We ran rev-vdW-DF2 on TaTlRb<sub>2</sub>Se<sub>4</sub> (I-42m) and found that its mean electron mass is 1.01 m_e.

We ran PBEsol on PbCdNa<sub>2</sub>S<sub>2</sub>Se<sub>2</sub> (Fmm2) and found that its volume is 29.1 Å³/atom.